Computed values

Calculations on a surface W atom (bonded to 10 W, and to F of the adsorbate; 0.1 Å above the adsorbate-free surface's top heavy atom; one of 3 alike) beside intact adsorbed SiF4 on pristine tungsten (110) substrate (coverage 0.88 × 10¹⁴ cm⁻²) with PBEsol ΔSCF on r2SCAN+rVV10 geometries (remark: its lab check passed, but had no case like this; partly dissociated, with a bond stretched by over 18%; at best metastable, as a reacted form is lower) yield a core-level W 4f7/2 binding energy (from the Fermi level, calibrated to one measured line) of 31.52 eV and a core-level W 4f7/2 binding-energy shift (relative to the substrate's own line) of 0.12 eV.